[RPBE] Zn2SeTe [R3m], +2% uniaxial strain along [0001], other dimensions held: calculated VBM–CBM gap = 0.65 eV; vs experiment: unstrained ZnSe0.5Te0.5 (alloy, F-43m): band gap 2.3 eV
[HSE06@PBE] PbSe2Zn [P3m1]: calculated VBM–CBM gap = 1.07 eV